First-principles data

We ran LAK on r²SCAN geometries on a Ga atom (bonded to 5 O at 1.84 to 2.07 Å) in amorphous InGaZnO4 of low density (4.75 g/cm³) (defect-free, quenched sample 5) (remark: such values missed their lab check; a learned potential made the glass) and found that its ⁷¹Ga quadrupole coupling C_Q (eQV_zz/h) is -9.8 MHz.
When a Ga atom (bonded to 5 O; 3.72 Å from the defect) at interstitial H (charge -1; as a hydroxyl; nearest metals Ga at 2.4 Å, Zn at 2.5 Å, In at 3.1 Å, Ga at 3.4 Å and Zn at 3.7 Å) in amorphous In-Ga-Zn-O (In:Ga:Zn = 1:3:2) is calculated with r2SCAN meta-GGA (remark: such values missed their lab check; a learned potential made the glass; it may ionize in a larger cell; metals trap two of the electrons, and in HSE06 such forms are almost never as stable as charge +1), the ⁷¹Ga quadrupole coupling C_Q (eQV_zz/h) is -19.3 MHz and the quadrupolar asymmetry is 0.52.
When a Ga atom (bonded to 4 O at 1.82 to 1.88 Å) in amorphous In-Ga-Zn oxide (In:Ga:Zn = 3:1:2) (defect-free, quenched sample 7) is calculated with HSE06 on r²SCAN geometries (remark: such values missed their lab check; a learned potential made the glass; the sign means little, as η is near 1), the ⁷¹Ga quadrupole coupling C_Q (eQV_zz/h) is -13.2 MHz.
We ran r²SCAN with semicore states on a Ga atom (bonded to 4 O at 1.81 to 1.92 Å) (the lower in coupling of 2 such) in amorphous In-Ga-Zn oxide (In:Ga:Zn = 2:1:1) (defect-free, quenched sample 5) (remark: such values missed their lab check; a learned potential made the glass) and found that its ⁷¹Ga quadrupole coupling C_Q (eQV_zz/h) is -20.4 MHz.
We ran LAK on r²SCAN geometries on a Ga atom (bonded to 4 O; 2.46 Å from the defect) at an O vacancy (charge 0; the missing O was bonded to 3 Ga; nearest metals Ga at 1.2 Å, Ga at 1.9 Å, Ga at 2.5 Å, Ga at 3.3 Å and Ga at 3.4 Å) in Ga₂O₃ in the amorphous phase (remark: such values missed their lab check; a learned potential made the glass; includes a lasting rearrangement of the glass) and found that its ⁷¹Ga quadrupole coupling C_Q (eQV_zz/h) is -15.7 MHz.
We ran LAK on r²SCAN geometries on a Ga atom (bonded to 4 O; 2.12 Å from the defect) at an O vacancy (charge +2; the missing O was bonded to 1 Ga and 2 Zn; nearest metals Zn at 2.0 Å, Ga at 2.1 Å, Zn at 2.3 Å, In at 3.5 Å and Ga at 3.6 Å) in amorphous In-Ga-Zn-O (In:Ga:Zn = 4:2:3) (remark: such values missed their lab check; a learned potential made the glass) and found that its ⁷¹Ga quadrupole coupling C_Q (eQV_zz/h) is -17.9 MHz.
We ran LAK on r²SCAN geometries on a Ga atom (bonded to 4 O; 3.03 Å from the defect) at an O vacancy holding one H (charge +1; as H on metal; the missing O was bonded to 4 Ga; nearest metals Ga at 1.8 Å, Ga at 2.0 Å, Ga at 2.2 Å, Ga at 2.2 Å and Ga at 3.3 Å) in amorphous In-Ga-O with In:Ga = 1:2 (remark: such values missed their lab check; a learned potential made the glass) and found that its ⁷¹Ga quadrupole coupling C_Q (eQV_zz/h) is 9.6 MHz.
We ran LAK on r²SCAN geometries on a Ga atom (bonded to 4 O at 1.81 to 1.90 Å) in amorphous Ga-Zn oxide (Ga:Zn = 1:5) (defect-free, quenched sample 2) (remark: such values missed their lab check; a learned potential made the glass) and found that its ⁷¹Ga quadrupole coupling C_Q (eQV_zz/h) is -16.9 MHz.
We ran LAK on r²SCAN geometries on a Ga atom (bonded to 4 O; 3.43 Å from the defect) at interstitial H (charge -1; as H on metal; nearest metals In at 2.0 Å, In at 2.1 Å, In at 2.3 Å, Zn at 2.8 Å and Ga at 3.4 Å) in amorphous In-Ga-Zn-O (In:Ga:Zn = 5:1:3) (remark: such values missed their lab check; a learned potential made the glass; usually not the lowest form at this charge; the sign means little, as η is near 1) and found that its ⁷¹Ga quadrupole coupling C_Q (eQV_zz/h) is 10.6 MHz.
When a Ga atom (bonded to 4 O at 1.83 to 1.86 Å) (the 2nd highest in coupling of 3 such) in amorphous In-Ga oxide (In:Ga = 1:5) (defect-free, quenched sample 2) is calculated with r²SCAN with semicore states (remark: such values missed their lab check; a learned potential made the glass), the ⁷¹Ga quadrupole coupling C_Q (eQV_zz/h) is 10.3 MHz.
When a Ga atom (bonded to 4 O; 2.86 Å from the defect) at an O vacancy holding one H (charge -1; as H on metal; the missing O was bonded to 2 Ga and 1 Zn; nearest metals Ga at 1.2 Å, Ga at 1.8 Å, Zn at 2.5 Å, Ga at 3.3 Å and Ga at 3.3 Å) in amorphous Ga-Zn-O with Ga:Zn = 5:1 is calculated with LAK on r²SCAN geometries (remark: such values missed their lab check; a learned potential made the glass; metals trap two of the electrons, and in HSE06 such forms are almost never as stable as charge +1), the ⁷¹Ga quadrupole coupling C_Q (eQV_zz/h) is 28.3 MHz.
We ran LAK on r²SCAN geometries on a Ga atom (bonded to 5 O; to 6 O without the defect; 2.06 Å from the defect) at an O vacancy (charge 0; the missing O was bonded to 3 In and 1 Ga; nearest metals In at 1.4 Å, Ga at 2.1 Å, In at 2.3 Å, In at 2.6 Å and Zn at 3.3 Å) in amorphous In-Ga-Zn-O (In:Ga:Zn = 3:2:1) (remark: such values missed their lab check; a learned potential made the glass; it may ionize in a larger cell) and found that its ⁷¹Ga quadrupole coupling C_Q (eQV_zz/h) is 9.1 MHz.
We ran HSE06 on r²SCAN geometries on a Ga atom (with a share of the trapped electrons; neighbours O at 1.85, 1.88 and 1.95 Å; nearest metal In at 2.53 Å; 1.6 Å from the defect) at an O vacancy holding one H (charge -1; as H on metal; the missing O was bonded to 1 In, 2 Ga and 1 Zn; nearest metals Ga at 1.6 Å, In at 1.8 Å, Ga at 2.1 Å, Zn at 2.6 Å and Zn at 3.6 Å) in amorphous In-Ga-Zn oxide (In:Ga:Zn = 1:2:1) (remark: such values missed their lab check; a learned potential made the glass; metals trap two of the electrons, and in HSE06 such forms are almost never as stable as charge +1; the sign means little, as η is near 1) and found that its ⁷¹Ga quadrupole coupling C_Q (eQV_zz/h) is -24.4 MHz and its quadrupolar asymmetry is 0.98.
We ran LAK on r²SCAN geometries on a Ga atom (bonded to 4 O; 3.76 Å from the defect) at an O vacancy holding one H (charge +1; as H on metal; the missing O was bonded to 1 In, 1 Ga and 2 Zn; nearest metals Zn at 1.9 Å, Zn at 1.9 Å, In at 2.3 Å, Ga at 2.9 Å and Ga at 3.6 Å) in amorphous In-Ga-Zn-O (In:Ga:Zn = 1:1:2) (remark: such values missed their lab check; a learned potential made the glass) and found that its ⁷¹Ga quadrupole coupling C_Q (eQV_zz/h) is -11.8 MHz.
When a Ga atom (bonded to 4 O; 3.20 Å from the defect) at an O vacancy holding one H (charge -1; as H on metal; the missing O was bonded to 2 In, 1 Ga and 1 Zn; nearest metals In at 2.1 Å, Zn at 2.1 Å, Ga at 2.1 Å, In at 2.2 Å and Zn at 3.3 Å) in amorphous In-Ga-Zn-O (In:Ga:Zn = 2:1:3) is calculated with LAK on r²SCAN geometries (remark: such values missed their lab check; a learned potential made the glass; metals trap two of the electrons, and in HSE06 such forms are almost never as stable as charge +1; includes a lasting rearrangement of the glass; the sign means little, as η is near 1), the ⁷¹Ga quadrupole coupling C_Q (eQV_zz/h) is -9.1 MHz.
When a Ga atom (bonded to 4 O; 3.27 Å from the defect) at interstitial H (charge -1; as H on metal; nearest metals Ga at 1.6 Å, Zn at 1.8 Å, Ga at 2.9 Å, Ga at 3.2 Å and Zn at 3.2 Å) in amorphous Ga-Zn-O with Ga:Zn = 2:1 is calculated with r2SCAN meta-GGA (remark: such values missed their lab check; a learned potential made the glass; usually not the lowest form at this charge; includes a lasting rearrangement of the glass), the ⁷¹Ga quadrupole coupling C_Q (eQV_zz/h) is 18.3 MHz and the quadrupolar asymmetry is 0.66.
We ran r2SCAN meta-GGA on a Ga atom (bonded to 5 O; 3.15 Å from the defect) at interstitial H (charge -1; as H on metal; nearest metals In at 1.8 Å, Ga at 1.8 Å, Zn at 2.8 Å, Ga at 3.0 Å and In at 3.1 Å) in amorphous In-Ga-Zn-O (In:Ga:Zn = 2:3:1) (remark: such values missed their lab check; a learned potential made the glass; usually not the lowest form at this charge; the sign means little, as η is near 1) and found that its ⁷¹Ga quadrupole coupling C_Q (eQV_zz/h) is -14.3 MHz and its quadrupolar asymmetry is 0.95.
We ran HSE06 on r²SCAN geometries on a Ga atom (bonded to 4 O at 1.85 to 1.91 Å) in amorphous In-Ga-Zn-O (In:Ga:Zn = 4:1:1) (defect-free, quenched sample 2) (remark: such values missed their lab check; a learned potential made the glass) and found that its ⁷¹Ga quadrupole coupling C_Q (eQV_zz/h) is 32.7 MHz.
When a Ga atom (neighbours O at 1.89, 1.90, 1.93 and 1.96 Å; H at 1.74 Å; nearest metal Zn at 2.78 Å; 1.74 Å from the defect) at interstitial H (charge -1; as H on metal; nearest metals Ga at 1.7 Å, Ga at 1.8 Å, In at 2.7 Å, Zn at 3.0 Å and Ga at 3.3 Å) in amorphous In-Ga-Zn-O (In:Ga:Zn = 2:1:2) is calculated with HSE06 on r²SCAN geometries (remark: such values missed their lab check; a learned potential made the glass; usually not the lowest form at this charge), the ⁷¹Ga quadrupole coupling C_Q (eQV_zz/h) is 21.3 MHz and the quadrupolar asymmetry is 0.58.
When a Ga atom (bonded to 4 O at 1.80 to 1.85 Å) in amorphous In-Ga-Zn-O (In:Ga:Zn = 5:1:6) (defect-free, quenched sample 2) is calculated with r²SCAN with semicore states (remark: such values missed their lab check; a learned potential made the glass), the ⁷¹Ga quadrupole coupling C_Q (eQV_zz/h) is 10.6 MHz.
When a Ga atom (bonded to 4 O at 1.83 to 1.87 Å) (the 4th highest in coupling of 4 such) in amorphous In-Ga-Zn-O (In:Ga:Zn = 1:4:1) (defect-free, quenched sample 1) is calculated with r²SCAN with semicore states (remark: such values missed their lab check; a learned potential made the glass), the ⁷¹Ga quadrupole coupling C_Q (eQV_zz/h) is -16.3 MHz.
When a Ga atom (bonded to 4 O; 3.76 Å from the defect) (the lower in coupling of 2 such) at interstitial H (charge -1; as H on metal; nearest metals In at 1.9 Å, In at 2.0 Å, In at 3.2 Å, In at 3.4 Å and In at 3.5 Å) in amorphous In-Ga-O with In:Ga = 3:1 is calculated with r2SCAN meta-GGA (remark: such values missed their lab check; a learned potential made the glass; usually not the lowest form at this charge), the ⁷¹Ga quadrupole coupling C_Q (eQV_zz/h) is 13.7 MHz and the quadrupolar asymmetry is 0.19.